r2SCAN gives trigonal TiLiKF6 (P312) a modulus of rigidity of 15 GPa and a Young's modulus of 38 GPa.
r2SCAN+U predicts that FeOBr (Pmmn) has a modulus of rigidity of 20 GPa and a Young's modulus of 49 GPa.
r2SCAN gives monoclinic In2Y4O (P2_1/m) a modulus of rigidity of 30 GPa and a Young's modulus of 76 GPa.
r2SCAN+rVV10 predicts that Zr2Se2S (C2/m) has a modulus of rigidity of 46 GPa and a Young's modulus of 115 GPa.
r2SCAN predicts that tetragonal Cu7Pd6 (I4/mmm) has a modulus of rigidity of 51 GPa and a Young's modulus of 139 GPa.
r2SCAN predicts that Mg2CoH5 (P4/nmm) has a modulus of rigidity of 60 GPa and a Young's modulus of 143 GPa.
r2SCAN gives orthorhombic Sc4P3Se (Cmmm) a modulus of rigidity of 71 GPa and a Young's modulus of 172 GPa.
r2SCAN+rVV10 gives orthorhombic Nb2Bi2SrO9 (Cmc2_1) a modulus of rigidity of 56 GPa and a Young's modulus of 135 GPa.
r2SCAN gives trigonal Al2CaGe2O8 (P-3) a modulus of rigidity of 42 GPa and a Young's modulus of 111 GPa.
r2SCAN predicts that trigonal ordered Sn0.5Ge0.5O2 (P3_121) has a modulus of rigidity of 12 GPa and a Young's modulus of 31 GPa.
r2SCAN predicts that NbV2P (P42/n) has a modulus of rigidity of 89 GPa and a Young's modulus of 234 GPa.
r2SCAN predicts that MnOsGe (C2/m) has a modulus of rigidity of 82 GPa and a Young's modulus of 214 GPa.
r2SCAN predicts that cubic Ga5La3O12 (Ia-3d) has a modulus of rigidity of 76 GPa and a Young's modulus of 197 GPa.
r2SCAN+U gives perovskite FeMn2SbO6 a modulus of rigidity of 86 GPa and a Young's modulus of 223 GPa.
r2SCAN predicts that orthorhombic Ni3Zr2P3 (Pnma) has a modulus of rigidity of 97 GPa and a Young's modulus of 248 GPa.
r2SCAN predicts that trigonal InPd3Er2 (P-3m1) has a modulus of rigidity of 29 GPa and a Young's modulus of 79 GPa.
r2SCAN gives V4AlC3 MAX phase (P63/mmc) a modulus of rigidity of 178 GPa and a Young's modulus of 425 GPa.
r2SCAN predicts that TiW (Cmmm) has a modulus of rigidity of 56 GPa and a Young's modulus of 154 GPa.
r2SCAN gives hexagonal Cu4Zr3Ge2 (P-62m) a modulus of rigidity of 79 GPa and a Young's modulus of 200 GPa.
r2SCAN predicts that rhombohedral Ti3ON (R3c) has a modulus of rigidity of 125 GPa and a Young's modulus of 318 GPa.
PBEsol predicts that orthorhombic La3SiN (Pnma) has a modulus of rigidity of 23 GPa and a Young's modulus of 62 GPa.
r2SCAN+rVV10 gives orthorhombic Au2SrGeSe4 (I222) a modulus of rigidity of 10 GPa and a Young's modulus of 27 GPa.
r2SCAN+U gives triclinic V2ScO6 (P1) a modulus of rigidity of 74 GPa and a Young's modulus of 189 GPa.
r2SCAN gives rhombohedral Zn3AgSc4 (R-3m) a modulus of rigidity of 45 GPa and a Young's modulus of 114 GPa.
r2SCAN gives leucophane (BeCaNaSi2O6F) a modulus of rigidity of 57 GPa and a Young's modulus of 145 GPa.
r2SCAN gives silver subfluoride (Ag2F) (P-3m1) a modulus of rigidity of 22 GPa and a Young's modulus of 61 GPa.
r2SCAN+rVV10 predicts that orthorhombic Ir5Ta3 (Cmmm) has a modulus of rigidity of 158 GPa and a Young's modulus of 407 GPa.
r2SCAN predicts that monoclinic PdNi3Si4 (P2_1/m) has a modulus of rigidity of 80 GPa and a Young's modulus of 208 GPa.
r2SCAN gives rhombohedral Al3Fe12Cr2Dy2 (R-3m) a modulus of rigidity of 64 GPa and a Young's modulus of 163 GPa.
r2SCAN gives rhombohedral Zr4CN3 (R-3m) a modulus of rigidity of 167 GPa and a Young's modulus of 410 GPa.
r2SCAN+rVV10 predicts that rhombohedral Rb2BaC2O6 (R-3m) has a modulus of rigidity of 15 GPa and a Young's modulus of 41 GPa.
r2SCAN predicts that Sr2Ir2Ge (C2/c) has a modulus of rigidity of 37 GPa and a Young's modulus of 97 GPa.